Computed values

In4NSbAs2 in Pm
functional: r²SCAN
density: 5.929 g/cm³
mean NN distance: 2.436 Å
length of lattice vector a: 5.869 Å
b: 4.183 Å
c-axis lattice parameter: 8.497 Å
angle β between the conventional lattice vectors a and c: 90.37 degrees

BaMoAsO6 in P312
functional: r²SCAN
density: 5.135 g/cm³
mean NN distance: 1.959 Å
length of lattice vector a: 5.158 Å
c-axis lattice parameter: 5.673 Å
mean distance between the arsenic site and the 6 closest atoms: 1.850 Å

SrGeP in P4/nmm
functional: PBEsol
density: 4.193 g/cm³
mean NN distance: 2.500 Å
length of lattice vector a: 4.249 Å
c-axis lattice parameter: 8.391 Å
mean distance between the Ge site and its first-shell neighbors: 2.248 Å

Hf2V2N3 in I4/mmm
functional: r²SCAN
density: 10.43 g/cm³
mean NN distance: 2.060 Å
length of lattice vector a: 4.419 Å
c-axis lattice parameter: 8.167 Å
mean distance between the vanadium site and the 4 closest atoms: 2.126 Å

SrAlF6 in Fm-3m, (001) biaxial strain, ε = +3.6%
functional: r²SCAN
density: 2.397 g/cm³
mean NN distance: 1.878 Å
shortest F–neighbor distance in the first coordination shell: 1.784 Å
maximum first-shell F–neighbour separation r_max: 1.821 Å
strain component in the direction normal to (001): -0.805 %

MoW2AlN4 in P3m1
functional: r²SCAN
density: 9.949 g/cm³
mean NN distance: 1.922 Å
length of lattice vector a: 2.966 Å
c-axis lattice parameter: 11.98 Å
mean distance between the molybdenum site and the 4 closest atoms: 2.021 Å

SrPt2Cd3 in P6/mmm
functional: PBEsol
density: 10.54 g/cm³
mean NN distance: 2.865 Å
length of lattice vector a: 5.801 Å
c-axis lattice parameter: 4.407 Å
mean distance between the cadmium site and the 8 closest atoms: 2.834 Å

Mg3Zr in Cmmm
functional: r²SCAN
density: 3.055 g/cm³
mean NN distance: 2.917 Å
length of lattice vector a: 6.262 Å
b: 9.770 Å
c-axis lattice parameter: 2.917 Å
mean distance between the magnesium site and the 12 closest atoms: 3.173 Å

BaSr2Bi2 in P-3m1
functional: HSE06
density: 5.433 g/cm³
mean distance between the bismuth site and the 7 closest atoms: 3.541 Å

C2Br4S2 in P21/c
functional: rVV10
density: 3.452 g/cm³
mean NN distance: 1.911 Å
length of lattice vector a: 7.744 Å
b: 6.401 Å
c-axis lattice parameter: 8.064 Å
angle β between the conventional lattice vectors a and c: 101.1 degrees

CaMgHfZrN4 in P2/m
functional: HSE06
density: 6.590 g/cm³
mean NN distance: 2.260 Å
length of lattice vector a: 5.627 Å
b: 3.246 Å
c-axis lattice parameter: 5.708 Å
angle β between the conventional lattice vectors a and c: 109.4 degrees

BeHgCd2S4 in R3m
functional: r²SCAN
density: 5.157 g/cm³
mean NN distance: 2.370 Å
length of lattice vector a: 3.961 Å
c-axis lattice parameter: 40.01 Å
mean distance between the cadmium site and the 4 closest atoms: 2.507 Å